Task: estimate the MACE-MPA-0 (machine-learned potential) result for HfZrTi6Si8 [Cmmm] (remark: doubtful: the cell and its end members may not have kept one structure).
Answer: energy of mixing from HfTi3Si4 and ZrTi3Si4 in the Pmmm structure -0.202 meV/atom